DFT results

compound, space group, system, method, remark, result
Ca5Ir3O12, "P-62m, hexagonal", "manganese at the iridium position (Mn(Ir)), 1/6 substitution", DFT-PBEsol, "doubtful: the cells may be in different spin or electronic states, so their differences needn't come from the stated change", energy of substitution -2.69 eV
Sc4PSe2S, "P2/m, monoclinic", "neutral scandium monovacancy (V(Sc)) (next to 2 P, 1 S and 3 Se), calculated in a cell of 32 atoms", DFT-HSE06, -, DOS within ~0.4 eV of E_F 0.328 states/eV per atom
CsGeTaS5(100) surface, "P-1, triclinic", 13.2 Å thick, DFT (LDA), -, E_vac − E_VBM 5.35 eV
Ca2SCl2, "R-3m, rhombohedral", "nanosheet, 1 layer thick", rev-vdW-DF2, -, CBM depth below vacuum 3.57 eV
RbGaSbH, "P3m1, trigonal", -, r2SCAN+D4, doubtful, directional harmonic mean hole mass ⟨1/m_h*⟩⁻¹ 0.135 m_0
MgAgP, F-43m, "(110) surface, 8.6 Å film", HSE12s, -, computed VBM–CBM gap 0.80 eV
HfZrB4(11-20) surface, "P6/mmm, hexagonal", 4.7 Å thick, DFT-HSE06, -, DOS within ~0.2 eV of E_F 0.293 states/eV per atom
ZrTi3Au4In8, "I4/mmm, tetragonal", -, vdW-DF2, doubtful: it includes the strain energy of another functional's geometry, heat of formation 0.05 eV/atom
Cs4FeO3, "P-1, triclinic", "gold at the iron position (Au(Fe)), 1/4 substitution", DFT-PBEsol, -, energy of substitution 1.10 eV
Hf2Ge, "I4/mcm, tetragonal", "indium at the hafnium position (In(Hf)), 1/16 substitution", DFT-r2SCAN, -, a-axis length 6.622 angstrom; c 5.287 angstrom; mean distance between the dopant and its 15 nearest neighbours 3.243 angstrom; ΔV/V (per-atom volumes) 0.615 %
D022 VAl3, -, -, HSE12s+SOC, "doubtful: the average over energy may be far from the value at the Fermi level itself, and can even change the other way", DOS within ~0.4 eV of E_F 0.195 states/eV per atom
Sr3CaFePtO8, "Amm2, orthorhombic", -, DFT-r2SCAN, -, heat of formation -2.33 eV/atom
MgV2O4, "I4_1/amd, tetragonal", "platinum at the vanadium position (Pt(V)), 1/8 substitution", DFT-HSE06, -, DOS within ~0.4 eV of E_F 0.058 states/eV per atom; spin polarization near E_F 99.37 %; total magnetic moment per cell 3 μB; maximum site-projected spin moment 1.797 μB
KInW2O8, "P-3m1, trigonal", -, DFT-HSE06, -, a-axis length 5.866 angstrom; c 7.382 angstrom
MgCu2Zn4, "I4/mmm, tetragonal", -, r2SCAN+rVV10, -, DOS within ~0.4 eV of E_F 0.281 states/eV per atom
K4CoP2, "R-3m, rhombohedral", -, PBEsol+DMFT, -, computed VBM–CBM gap 0.00 eV